Computed values

Within RPBE//rev-vdW-DF2, CH3CH2CH adsorbed on Ru(0001) (remark: the same calculation in rev-vdW-DF2 missed its lab check) is found to have a formation energy ΔEf with respect to gaseous CH₄ and H₂ of 2.51 eV.
Within rev-vdW-DF2//r²SCAN+rVV10, the reaction O-H* + GeCl4 → O-GeCl3* + HCl (first ligand exchange) on (101) face of α-cristobalite (SiO₂) bearing 4.9 single silanols (≡Si–OH) per square nanometre (A_cell = 1.63 nm²) (remark: not checked against measurements) is found to have an initial-state adsorption energy ΔE_ads (negative if energetically favourable) of -0.39 eV, an overall reaction energy ΔE (isolated reactants → isolated products) of 0.09 eV, a reaction energy from isolated reactants to adsorbed products (before desorption) of -0.30 eV and a ΔE_des (gaseous product) of 0.39 eV.
Within B2GP-PLYP-D3(BJ)//ωB97X-D3(BJ), the ionizing collision of an electron with a free PS₂ molecule producing PS + S⁺ + 2e (remark: not checked against measurements) is found to have a thermodynamic energy threshold E_thr at 0 K of 13.41 eV.
Within HSE, SrAu₃Al₂ (Pnma) (structure optimized with r2SCAN, axes chosen so that a > c > b) is found to have an areal ballistic conductance for transport normal to the (001) plane of 0.331 ×10¹⁵ S/m², an areal ballistic conductance for transport normal to the (100) plane of 0.308 ×10¹⁵ S/m², an areal ballistic conductance for transport normal to the (010) plane of 0.368 ×10¹⁵ S/m², an areal ballistic conductance for transport normal to the (110) plane of 0.360 ×10¹⁵ S/m², an areal ballistic conductance for transport normal to the (101) plane of 0.322 ×10¹⁵ S/m² and an areal ballistic conductance for transport normal to the (011) plane of 0.360 ×10¹⁵ S/m².
Within r²SCAN-D4//PBE0-D3(BJ), the gas-phase reaction Al(CH3)2I → Al(CH3)I + CH3 (remark: not checked against measurements) is found to have an enthalpy change for the reaction at 298 K of 313.2 kJ/mol.
Within rev-vdW-DF2, the CN adsorbate on the Si termination of TiSi(210) (axis convention b < c < a) is found to have a nearest-neighbour C_ads–Ti_surf distance of 2.02 Å, a nearest-neighbour C_ads–Si_surf distance of 2.11 Å, a nearest-neighbour N_ads–Ti_surf distance of 2.03 Å, a nearest-neighbour N_ads–Si_surf distance of 2.19 Å and a C–N bond length in the adsorbate of 1.28 Å.
the gas-phase reaction RhF3 + H2 → RhHF2 + HF was studied in CCSD(T)//PBE0-D3(BJ) (remark: not checked against measurements; the program warned about an electronic state; oxidative addition wasn't searched), where its enthalpy of activation at 298 K (one step, relative to separated reactants) equals -24.7 kJ/mol.
Within ωB97M-V//ωB97X-D3(BJ), the gas-phase dissociation HfCpMe2⁺ → HfMe2⁺ + Cp (remark: not checked against measurements) is found to have a dissociation energy at 0 K of 4.95 eV.
Within ωB97M-V//ωB97X-D3(BJ), gaseous Si(NMe2)2(OEt)⁺ (cation of: bis(dimethylamido)(ethoxo)silicon) is found to have a ground-state multiplicity of 1.
Within PBEsol on r²SCAN+rVV10 geometries, anatase-phase TiO₂ in which silicon replaces 1 of the titanium atoms in 8 formula units (film orientation: (001), biaxial strain: -2%, space group: P4̄2m, axes: ideal anatase cell with a ≤ b) (remark: not checked against measurements; its symmetry isn't settled) is found to have a site-averaged aa component of the O Born effective charge tensor of -3.04 e, a ⟨Z*bb⟩ of O of -3.04 e and a mean Born effective charge Z*cc of O of -2.65 e.
Within HSE06-D3//r²SCAN+rVV10, CF₃COOH on the fully Si–H terminated Si(111) surface (coverage 0.87 per nm², reacted: C2H2O2F3 (with H from the surface, on Si)) (remark: not checked against measurements; other products may be lower) is found to have a reactive adsorption energy from the gas (negative if exothermic) of -1.44 eV.
Mo at the Σ5 [001] symmetric tilt grain boundary with (310) boundary plane in fcc Cu (substitutional at Cu site, 4.95 solute atoms/nm²) was studied in GGA-PBEsol (remark: the functionals differ on the solute's moment), where its magnetic moment of the Mo solute equals 0.00 μB.
Within harmonic transition-state theory on r²SCAN+rVV10//rev-vdW-DF2, the reaction C2* → 2 C* on Mo(110) precovered with 10.7 O per nm² (1.12 nm² cell) (remark: the same calculation in rev-vdW-DF2 missed its lab check on clean surfaces' barriers; the layer has a lower arrangement that the search missed; the layer rearranges into a higher form than its reference, and a lower one may exist) is found to have a log10 of the reverse reaction rate per site in s⁻¹ at unit coverages and 300 °C of -8.2.
Within RPBE ΔSCF on r²SCAN+rVV10 geometries, a C atom (in CH3; bonded to 3 H, and to Ir of the surface; one of 2 alike) of reacted GaMe3 (split into CH3Ga (on Ir) and 2 × CH3 (on Ir)) on p(2×2)-O/Ir(111) (0.25 ML, fcc hollow) (adsorbed at a surface density of 0.98 × 10¹⁴ per cm²) (remark: not checked against measurements; other products may be lower) is found to have an EB(C 1s) + Φ(adsorbate-free surface) − EB(C 1s, C bonded to 3 H and Ga in gas-phase GaMe3) of -1.32 eV.
Within r²SCAN + defect scattering theory, interstitial Hf in Hf2Si (I4/mcm) (remark: not checked against measurements; another form has nearly the same energy) is found to have a Tr(Δρ0)/(3c) (c → 0) of 48.7 μΩ cm per at.%, a dilute-limit defect resistivity per at.% for current along a of 62.2 μΩ cm per at.% and a Δρ0,c per at.% in the dilute limit of 21.8 μΩ cm per at.%.
A Sb-for-B substitution (SbB) in BN (boron nitride) (F4̄3m) (q = +1, 1 unpaired spin, without phonon-carrier scattering) was studied in HSE06 (partly with r²SCAN force constants) + T-matrix and Boltzmann transport (remark: the same calculation in r2SCAN missed its lab check on dopants that give free carriers; the defect's scattering is probably a little low; leaves out scattering by the defect's spin or reorientation; from a small supercell, whose images affect the defect strongly), where its defect concentration for a 10% reduction in lattice thermal conductivity at room temperature equals 2.1e+18 per cm³ and its defect concentration for a 50% reduction in lattice thermal conductivity at room temperature equals 3.7e+19 per cm³.
An O atom (bonded to 1 In, 1 Ga and 2 Zn; 3.20 Å from the defect) at an O vacancy holding one H (charge +1; as H on metal; the missing O was bonded to 1 In, 1 Ga and 2 Zn; nearest metals In at 2.0 Å, Zn at 2.3 Å, Zn at 2.4 Å, Ga at 2.7 Å and Zn at 3.5 Å) in amorphous InGaZnO_x (In/Ga/Zn molar ratio 1/1/2) was studied in LAK on r²SCAN geometries (remark: such values missed their lab check; a learned potential made the glass; includes a lasting rearrangement of the glass), where its nuclear quadrupole coupling constant C_Q of ¹⁷O equals 2.86 MHz.
Within r²SCAN, the Zr vacancy on the Si/Zr-terminated (001) surface of CrB-type ZrSi (bulk-truncated surface) (remark: not checked against measurements; a lower path may exist; uses lower magnetic states in which it wasn't relaxed; this ideal face wouldn't be stable in equilibrium) is found to have a hTST prefactor for jumps across [100] of 68 THz and a ν_imag at the saddle point (magnitude), across [100] of 2.4 THz.
Within PBEsol ΔSCF on r²SCAN+rVV10 geometries, an O atom (in C2H5O3Zn; bonded to O and C) of the adsorbed product of the step O-ZnEt* + O3 → O-Zn(CH2CH2-OOOH)* (earlier: ZnEt2 binds at O-H and loses Et as C2H6) on hydroxylated w-ZnO(0001) with a bridging OH coverage of 5.6 nm⁻² (adsorbed at a surface density of 0.92 × 10¹⁴ per cm²) (remark: its lab check passed, but had no case like this; the slab has an unscreened polarization field; the slab's own field lowers the top's lines by roughly 0.2 eV against the substrate's; the product may have lower forms; less sure, as electrons probably drifted into a level that the hole pulls down) is found to have an O 1s binding energy (referenced to the vacuum level of the adsorbate-free surface, calibrated to one measured line) of 537.12 eV and a XPS chemical shift of O 1s from the substrate component of 3.60 eV.
Within r²SCAN-D4//ωB97X-D3(BJ), the gas-phase dissociative ionization e⁻ + BMe3(NMe3) → BMe2(NMe3) + CH3⁺ + 2 e⁻ (remark: not checked against measurements) is found to have a thermodynamic energy threshold E_thr at 0 K of 13.80 eV.
an H atom in an interstitial position near the boundary between orthorhombic HfO₂(100) and amorphous SiO₂ (z = 0.8 Å into a-SiO₂ (z = 0 at interface 2), nearest bonded atoms 1 O at q = +1 and 2 Hf at q = -1) was studied in r²SCAN (remark: one site in one model; the H stays a proton, with its electrons on the stack's own atoms; its depth differs with its charge; the same calculation in HSE06 missed its lab check), where its effective correlation energy U (negative for negative-U behavior), charge state 0 equals -3.00 eV.
Within rev-vdW-DF2, SiHI2 adsorbed on Si-terminated PtSi(011) (axes b < a < c) precovered with 3.8 CH2CHCH2 per nm² (slab cell with a surface area of 1.58 nm²) (remark: this method missed its lab check on clean surfaces) is found to have a formation energy relative to HI(g), SiH₄(g) and H₂(g) of -2.17 eV and an E_ads − E_ads(clean surface), positive if weaker of 0.47 eV.
Interstitial Ni (Niᵢ) in Al₃Ni (Pnma) was studied in RPBE (remark: not checked against measurements), where its E_f,eff (300 °C, stoichiometric composition) equals 1.09 eV.
Within r²SCAN+rVV10, the reaction MoO2Cl2 → MoOCl2* + O* at a full inhibitor layer of butanethiol (bound by BuSH → C4H9S* + ½ H2; 6.1 per nm²) on bare (0001) face of cobalt (in-plane cell area 1.47 nm²) (remark: the inhibitors move aside, over an unknown barrier) is found to have a reacting Mo-O distance at the transition state of 2.79 Å and a reacting O-Co distance at the transition state of 1.92 Å.